compound & space group & theory & result \\
\hline
Ba4OF6 & P6_3mc, #186 & r2SCAN meta-GGA & ΔE(VB1–VB2) 0.00 eV \\
Ta8Fe & I4/mmm & r2SCAN meta-GGA & electric field gradient V_zz at Fe 3.24 ×10²¹ V/m²; (V_xx − V_yy)/V_zz at the Fe site 0.08 \\
Sr3O2F & Cmcm & r2SCAN meta-GGA & product of resistivity and electron mean free path along the least favourable axis 188 ×10⁻¹⁶ Ω m² \\
Ni4Zn5 & I4/mmm, #139 & r2SCAN meta-GGA & calculated electronic band gap 0.00 eV \\
Na2MgMn2O6 & C2/m & r2SCAN+U & magnitude of C_Q(Mg) 5.37 MHz; Mg NQR frequency ν_NQR (highest line) 1.51 MHz; electric field gradient V_zz at Mn 1.34 ×10²¹ V/m²; (V_xx − V_yy)/V_zz at the Mn site 0.51; magnitude of C_Q(Mn) 10.7 MHz; Mn NQR frequency ν_NQR (highest line) 3.07 MHz \\
WO3 & P-421m & r2SCAN shifted to the HSE06 gap & calculated excess of the optical onset over the energy gap 1.17 eV; direct optical absorption onset E_onset at 10 μm⁻¹ 3.81 eV; direct contribution to the absorption coefficient at 589 nm 0.00 per μm; theoretical maximum power conversion efficiency of a 0.5 μm thick solar cell from direct absorption 1.9 % \\
La2Rh3IrGe4 & P-4m2 & r2SCAN meta-GGA & DOS(E_F) (with SOC) 0.48 per eV per atom \\
V4OF11 & P1, #1 & r2SCAN+U & ⟨q_Bader⟩(V) 2.20 e; ⟨q_Bader⟩(O) -0.90 e; ⟨q_Bader⟩(F) -0.72 e \\
K3NbF8 & P6_3mc, #186 & r2SCAN meta-GGA & energy difference between the first and second conduction bands 0.00 eV; effective mass of holes 4.9 m_0; m*_DOS,h 11 m_0; effective valence band density of states (300 K) 9.5e+20 cm^-3; ΔE(VB1–VB2) 0.42 eV \\
LaSnSb3 & Pbcm, #57 & r2SCAN+rVV10 & first-neighbor distance r(Sb–Sb) 3.02 Å; shortest Sn–Sb distance 3.17 Å; shortest La–Sb distance 3.24 Å \\
Hg3SbAsS3 & P21/c & r2SCAN meta-GGA & r2SCAN band gap before spin-orbit correction 1.62 eV \\
CaZn9In2 & R-3m, #166 & r2SCAN meta-GGA & electric field gradient V_zz at Ca 1.06 ×10²¹ V/m²; (V_xx − V_yy)/V_zz at the Ca site 0.00; magnitude of C_Q(Ca) 1.05 MHz; Ca NQR frequency ν_NQR (highest line) 0.225 MHz; electric field gradient V_zz at In -3.40 ×10²¹ V/m²; (V_xx − V_yy)/V_zz at the In site 0.00 \\